{"formula": "tetragonal Ga2MgTe4", "sg": "I-4", "xc": "DD-r²SCANH with spin-orbit coupling", "E_g^dir − E_g (DD-r2SCANH) [eV]": 0.31}